The (100) facet of FeB-type hafnium monosilicide [Pnma] (13.7-Å-thick slab) was studied in r²SCAN, where its WF equals 2.67 eV.
Within GGA-PBEsol, the (010) surface of NiTi [P21/m] (9.9 Å film) is found to have a WF of 4.35 eV.
Within GGA-PBE, the (0001) facet of hexagonal MoPb2 [P6222] (15.1-Å-thick slab) is found to have a WF of 4.05 eV.
The (100) facet of tetragonal CaNi2As2 [I4/mmm] (6.2-Å-thick slab) was studied in PW91, where its WF equals 4.06 eV.
The (001) facet of orthorhombic MoPt2 [Immm] (8.3-Å-thick slab) was studied in r2SCAN+rVV10, where its WF equals 5.55 eV.
The (0001) facet of rhombohedral Zr3C2 [R-3c] (10.7-Å-thick slab) was studied in LDA, where its WF equals 4.43 eV.
The (11-20) facet of hexagonal SiSn [P63/mmc] (7.6-Å-thick slab) was studied in GGA-PBEsol, where its WF equals 4.48 eV.
Within GGA-PBEsol, the (0001) facet of dhcp aluminium (16.5-Å-thick slab) is found to have a WF of 4.16 eV. Measurements on Al (fcc, Fm-3m) find a work function of 4.08 eV.
The (110) surface of RuNiSi2 [P4/mmm] (8.2 Å film) was studied in GGA-PBE, where its WF equals 4.70 eV.
Within LDA, a film with its surfaces parallel to the (100) planes of AgCuAl (~8 Å thick) is found to have a WF of 4.39 eV.
Within GGA-PBE, the (100) facet of monoclinic Pd2GeSi [P21] (9.9-Å-thick slab) is found to have a WF of 4.42 eV.
The (100) facet of monoclinic Ni2GeSi [P21] (9.2-Å-thick slab) was studied in GGA-PBEsol, where its WF equals 4.68 eV.